Calculated properties

PBE0@PBE predicts that Zn₃SSe₂ (I4̄m2) (-3% uniaxial strain along [001]) has a computed band gap Eg of 3.30 eV.

PBE predicts that AlBN₂ (P3m1) (at 2 GPa) has a computed band gap Eg of 4.18 eV.

PBE0@PBE predicts that ordered Ge₀.₅Si₂.₅N₄ (Pm) (+3.38% shear strain between [001] and [010]) has a computed band gap Eg of 6.16 eV.

LDA gives a 2D sheet of CdBr₂ (cadmium dibromide) (on the lattice of CdCl2) a computed band gap Eg of 3.31 eV.

Measurements on unstrained Nb2O5 (phase not stated) find a band gap of 3.48 eV. HSE06 predicts that Nb₂O₅ (diniobium pentoxide) (Pbam) (+0.5% uniaxial strain along [010]) has a computed band gap Eg of 4.02 eV.

Experimentally, In2S3 (γ, P-3m1) has an optical gap of 1.88 eV (300 K, As-doped, absorption). LDA (VWN) gives γ-In2S3 (P-3m1) (+1% biaxial strain in the (0001) plane) a computed band gap Eg of 0.28 eV.

Experimentally, unstrained SiO2 (phase not stated) has a band gap of 8.6 eV. HSE06@PBE predicts that SiO₂ (silicon(IV) oxide) (Ima2) (+2.25% biaxial strain in the (100) plane, other dimensions held) has a computed band gap Eg of 7.37 eV.

HSE06 gives Ga₂AlAs₃ (P3m1) (+2% uniaxial strain along [11-20]) a computed band gap Eg of 1.44 eV.